gaseous Cr(OH), name: hydroxochromium
functional: ωB97M-V without VV10//ωB97X-D3(BJ)
electric dipole moment: 3.02 D

chlorine–osmium neutral-atom pair in isolation, lowest electronic state found, positive if the Os end is positive
functional: scalar-relativistic r2SCAN
dipole moment at R = 0.7 Å: 0.16 D
dipole moment at R = 0.8 Å: 2.10 D
dipole moment at R = 0.9 Å: -1.37 D
dipole moment at R = 1 Å: -0.32 D
dipole moment at R = 1.1 Å: -0.53 D
dipole moment at R = 1.2 Å: 0.04 D

gaseous CuC5F3H4N2, the monomer of Cu3(C5H4F3N2)3 (C5H4F3N2 has SMILES Cc1cc(C(F)(F)F)n[n-]1), from the crystal with space group Cc, 2 formula units per primitive cell
functional: rev-vdW-DF2
electric dipole moment: 7.84 D

gaseous RuCpMe, name: (cyclopentadienyl)(methyl)ruthenium
functional: ωB97M-V without VV10//ωB97X-D3(BJ)
electric dipole moment: 1.50 D

gaseous Mo(NtBu)2F2, name: bis(tert-butylimido)difluoromolybdenum
functional: ωB97M-V without VV10//ωB97X-D3(BJ)
electric dipole moment: 4.04 D

gaseous YCl3
functional: ωB97X-D3(BJ)
electric dipole moment: 0.06 D

gaseous Te(NH2)(NEtMe), name: amido(ethylmethylamido)tellurium
functional: ωB97M-V without VV10//ωB97X-D3(BJ)
electric dipole moment: 1.74 D

gaseous Cd2I4, the dimer of CdI2, from the crystal with space group P-3m1, 1 formula unit per primitive cell
functional: rev-vdW-DF2
electric dipole moment: 0.00 D
lowest harmonic vibrational frequency: 8 cm⁻¹

gaseous GeCl4(NMe3), name: tetrachloro(trimethylamine)germanium
functional: ωB97M-V without VV10//ωB97X-D3(BJ)
electric dipole moment: 6.31 D

gaseous CuCl(py), name: chloro(pyridine)copper
functional: ωB97M-V without VV10//ωB97X-D3(BJ)
electric dipole moment: 10.73 D

gaseous ZrCp2(OEt)2
functional: PBE0-D3(BJ)
molecular dipole moment: 0.45 D
HOMO eigenvalue: -6.34 eV
calculated HOMO–LUMO gap: 6.06 eV
zero-point correction: 811.4 kJ mol⁻¹
standard absolute molar entropy, 298 K: 577 J/(mol K)
strongest IR band position (harmonic): 813 cm⁻¹

gaseous AlMe2(NEtMe), name: (ethylmethylamido)dimethylaluminium
functional: ωB97M-V without VV10//ωB97X-D3(BJ)
electric dipole moment: 0.26 D

an isolated pair of neutral Sb and Os atoms, lowest electronic state found, positive if the Os end is positive
functional: scalar-relativistic r2SCAN
dipole moment at R = 1.5 Å: -1.34 D
dipole moment at R = 1.6 Å: -0.20 D
dipole moment at R = 1.8 Å: 0.01 D
dipole moment at R = 2 Å: -0.02 D
dipole moment at R = 2.2 Å: -0.03 D

an isolated pair of neutral Sb and Cs atoms, lowest electronic state found, positive if the Cs end is positive
functional: scalar-relativistic r2SCAN
dipole moment at R = 2.4 Å: 6.95 D
dipole moment at R = 2.6 Å: 7.07 D
dipole moment at R = 2.8 Å: 8.12 D
dipole moment at R = 3 Å: 9.11 D

gaseous WF5(NH2)
functional: PBE0-D3(BJ)
molecular dipole moment: 3.84 D
HOMO eigenvalue: -9.41 eV
calculated HOMO–LUMO gap: 5.44 eV
zero-point correction: 100.4 kJ mol⁻¹
standard absolute molar entropy, 298 K: 387 J/(mol K)
strongest IR band position (harmonic): 693 cm⁻¹

an isolated pair of neutral Ne and S atoms, lowest electronic state found, positive if the S end is positive
functional: scalar-relativistic r2SCAN
dipole moment at R = 1.4 Å: -3.23 D
dipole moment at R = 1.5 Å: -2.83 D
dipole moment at R = 1.6 Å: -2.46 D
dipole moment at R = 1.8 Å: -1.76 D
dipole moment at R = 2 Å: -1.15 D
dipole moment at R = 2.2 Å: -0.72 D